{"formula": "UFeGa", "sg": "P6̄2m, hexagonal", "xc": "r2SCAN meta-GGA", "n(Ga 4s) per atom summed over filled states": 1.0, "DOS-weighted average of E − EF over occupied Ga 4s states [eV]": -6.77, "n(Ga 4p) per atom summed over filled states": 2.1, "DOS-weighted average of E − EF over occupied Ga 4p states [eV]": -2.82}
{"formula": "Hf4SnTe5", "sg": "C2/m", "xc": "r²SCAN+rVV10", "n(Hf 5d) per atom summed over filled states": 3.0, "DOS-weighted average of E − EF over occupied Hf 5d states [eV]": -3.20, "n(Sn 5s) per atom summed over filled states": 1.3, "DOS-weighted average of E − EF over occupied Sn 5s states [eV]": -8.54, "n(Sn 5p) per atom summed over filled states": 3.2, "DOS-weighted average of E − EF over occupied Sn 5p states [eV]": -3.09}